Computed values

formula	case	theory	calculated gap of the thin slab with its surface states (before the step) [eV]	highest occupied level of the slab (before the step, relative to vacuum) [eV]	lowest unoccupied level of the slab (before the step, relative to vacuum) [eV]	calculated gap of the thin slab with its surface states (at the transition state) [eV]	calculated gap of the thin slab with its surface states (after the step, with any gaseous product gone) [eV]	highest occupied level of the slab (after the step, with any gaseous product gone, relative to vacuum) [eV]
β-Si3N4(0001) with respective NH2 and NH surface densities of 6.0 and 6.0 nm⁻²	reaction N-Zr(NH2)2(NMe2)* + NH3 → N-Zr(NH2)3* + HNMe2 (co-reactant's ligand exchange; following N-H* + Zr(NMe2)4 → N-Zr(NMe2)3* + HNMe2 and then N-Zr(NMe2)3* + NH3 → N-Zr(NH2)(NMe2)2* + HNMe2 and then N-Zr(NH2)(NMe2)2* + NH3 → N-Zr(NH2)2(NMe2)* + HNMe2; the grafted Zr is bonded to one N, one NH and one NH2 of the surface), 1.50 nm² cell	HSE06-D3(BJ)//r2SCAN+rVV10	4.13	-5.21	-1.07	4.19	4.38	-5.38